DFT results

optB86b-vdW predicts that Bi₂SnO₄ (space group I4/mmm) has an energy of formation of -1.07 eV per atom.
r²SCAN gives the (0001) Ag₂MgHf₃Se₈ surface (space group R3̄m) a surface energy of 0.33 J/m².
r²SCAN gives Sc₂Cu₂Ag (space group I4/mmm) a volume of 16.9 Å³ per atom.
r²SCAN gives the (101) HgZn₄Ga₁₆Ge₃As₂₄ surface (space group P2) a surface energy of 0.84 J/m².
r²SCAN gives LiZr₃Pd₂N (space group Pmma) a shear modulus of 38 GPa and a Young's modulus of 101 GPa.
r²SCAN predicts that the (100) ordered In₀.₄Al₀.₆P surface (space group Cmc2₁) has a surface energy of 0.72 J/m².
HSE predicts that VMoAs₂₂Te₁₂Se₂₄ (space group P1) has a calculated band gap of 0.72 eV.
r²SCAN gives H at an interstitial site in MgHf₃B₈ (space group P6/mmm) a binding energy of one added H atom of -1.16 eV, a volume that one added H atom takes up of 1.8 Å³ and a change of the cell's net moment with one H atom added of 0.00 μB.